First-principles data

Calculations on melt-quenched amorphous SiO2–MgO–Y2O3 (53.3 mol% SiO2, 44.1 mol% MgO, 2.6 mol% Y2O3) with DFT (r2SCAN) (remark: a learned potential made the glass) yield an E_form of -2.982 eV atom⁻¹.